Simulation summary

Crystal  Space group  Method  Result
Y$_{4}$Ir$_{3}$Ga$_{16}$ intermetallic  P4/mmm, tetragonal  DFT-r2SCAN  4p orbital population per Ga atom (occupied states) 2.0; E$_{F}$-referenced center of mass of the occupied Ga 4p partial DOS -3.61 eV
europium osmium oxide Eu$_{4}$Os$_{6}$O$_{19}$  I23, cubic  DFT-r2SCAN  2p orbital population per O atom (occupied states) 4.8; E$_{F}$-referenced center of mass of the occupied O 2p partial DOS -4.69 eV